DFT results

- Zn4V2O9 in P21, V on Zn's site, site 2a at 0.28 0.7 0.39: r2SCAN with HSE06 band edges ZPL for capture of a valence-band hole (initial charge state +2) 2.01 eV, relaxation energy E$_{rel}$ (hole capture, initial charge +2) 0.98 eV, average phonon energy for hole capture in charge state +2 77 meV, HR factor S, lower limit (h⁺ capture, charge state +2) 12.8, classical barrier height E$_{b}$ for nonradiative h⁺ capture at q = +2 0.27 eV, peak emission energy E$_{em}$ for hole capture at charge +2 (if radiative) 1.02 eV
- CaSn2F6 in P-1, interstitial H: r2SCAN+rVV10 with HSE06 band edges ZPL for capture of a valence-band hole (initial charge state -1) 2.16 eV, relaxation energy E$_{rel}$ (hole capture, initial charge -1) 1.13 eV, average phonon energy for hole capture in charge state -1 42 meV, HR factor S, lower limit (h⁺ capture, charge state -1) 27.1, classical barrier height E$_{b}$ for nonradiative h⁺ capture at q = -1 0.23 eV, peak emission energy E$_{em}$ for hole capture at charge -1 (if radiative) 1.03 eV
- diamond cubic Si in Fd-3m, Mg on Si's site: HSE06 hybrid DFT ZPL for capture of a valence-band hole (initial charge state -1) 0.60 eV, relaxation energy E$_{rel}$ (hole capture, initial charge -1) 0.10 eV, average phonon energy for hole capture in charge state -1 42 meV, peak emission energy E$_{em}$ for hole capture at charge -1 (if radiative) 0.49 eV, emission bandwidth at room temperature for hole capture by a center of charge -1 0.19 eV